DFT results

Compound  Space group  System  Theory  Remark  Mean NN distance [Å]  Film thickness measured between the outermost atomic centers [Å]  min. internuclear distance [Å]
Ruddlesden–Popper NaO4PrTi  -  (100) face, thickness t = 9.3 Å  PBEsol  -  2.015  7.968  1.721
B2Ba2CdO6  C2/m  (100) face, thickness t = 4.2 Å  HSE06  -  1.695  3.861  1.356
ZrHgS2  R-3m  (11-20) surface, 7.2 Å film  HSE06  -  2.699  5.925  2.392
Cr5Fe3  Cmmm  (010) surface, 7.9 Å film  r2SCAN  doubtful  2.434  6.574  2.344
GaTaO4 (gallium tantalate)  Pbcn  (010) face, thickness t = 11.6 Å  HSE06  -  1.885  10.31  1.837
Cu2ZnO3  Pmmn  (100) surface, 3.9 Å film  r2SCAN  -  1.861  2.173  1.825
In3Al2AsSb4  C2  (100) surface, 19.8 Å film  HSE06  -  2.652  18.70  2.479
CoRu4Ta2Ti3  P4mm  (110) face, thickness t = 6.4 Å  r2SCAN  -  2.586  4.597  2.367
GaMg  P-6m2  (11-20) face, thickness t = 4.7 Å  r2SCAN  -  2.779  3.175  2.757
BBi2Sc4  I4/mmm  (001) face, thickness t = 22.4 Å  r2SCAN  -  2.527  19.66  2.260
Cl6PdTl2  Fm-3m  (111) face, thickness t = 11.2 Å  HSE06  -  2.546  8.440  2.307
TiPtNiZn  I-4m2  (100) surface, 5.7 Å film  r2SCAN  -  2.550  4.212  2.461